First-principles data

When interstitial hydrogen in amorphous indium titanium oxide (In:Ti = 5:1) (defect charge -1, hydroxyl bridging Ti and In via its O, with bonds of 2.08 and 2.13 Å respectively, H to next O 2.02 Å) is calculated with r2SCAN (remark: a learned potential made the glass; this method's wavenumbers just missed their lab check), the harmonic ν(O-H) is 3655 cm-1, the R_O-H is 0.967 Å and the Q_B(H) is 0.55 e.
When interstitial hydrogen in amorphous indium tin oxide (In:Sn = 5:1) (q = -1, O–H group with O–Sn = 2.16 Å, O–In = 2.32, 2.51 Å, H···O = 2.22 Å to the next O) is calculated with r2SCAN (remark: a learned potential made the glass; this method's wavenumbers just missed their lab check), the harmonic ν(O-H) is 3715 cm-1, the R_O-H is 0.967 Å and the Q_B(H) is 0.55 e.
When interstitial H in amorphous In-Si oxide (In:Si = 14:1) (charge -1, as a hydroxyl whose O is bonded to In at 2.19 Å, In at 2.26 Å, In at 2.40 Å, with the next O 1.55 Å from H) is calculated with r2SCAN (remark: a learned potential made the glass; this method's wavenumbers just missed their lab check), the harmonic ν(O-H) is 2563 cm-1, the R_O-H is 1.025 Å and the Q_B(H) is 0.61 e.
We ran r2SCAN on interstitial H in amorphous In2O3 (in cells of 150 atoms) (charge -1 (hydroxyl), O–In bond lengths 2.17 and 2.24 Å, H to next O 1.56 Å) (remark: a learned potential made the glass; this method's wavenumbers just missed their lab check) and found that its harmonic ν(O-H) is 2889 cm-1, its R_O-H is 1.003 Å and its Q_B(H) is 0.60 e.
We ran r2SCAN on interstitial hydrogen in amorphous indium germanium oxide (In:Ge = 5:1) (+1 charge state, OH with O bonded to In×3 (2.25/2.29/2.35 Å), d(H···O) = 1.54 Å to the next O) (remark: a learned potential made the glass; this method's wavenumbers just missed their lab check) and found that its harmonic ν(O-H) is 2534 cm-1, its R_O-H is 1.027 Å and its Q_B(H) is 0.63 e.
When interstitial hydrogen in amorphous gallium tin oxide (Ga:Sn = 1:1) (defect charge -1, hydroxyl bridging Ga and Sn via its O, with bonds of 1.87 and 2.13 Å respectively, H to next O 1.52 Å) is calculated with r2SCAN (remark: a learned potential made the glass; this method's wavenumbers just missed their lab check), the harmonic ν(O-H) is 2636 cm-1, the R_O-H is 1.023 Å and the Q_B(H) is 0.65 e.
When interstitial hydrogen in amorphous indium tin oxide (In:Sn = 1:1) (q = -1, O–H configuration, O bonds to In/Sn/In of 2.18/2.20/2.20 Å, second-shortest H–O distance 1.78 Å) is calculated with r2SCAN (remark: a learned potential made the glass; this method's wavenumbers just missed their lab check), the harmonic ν(O-H) is 3161 cm-1, the R_O-H is 0.996 Å and the Q_B(H) is 0.63 e.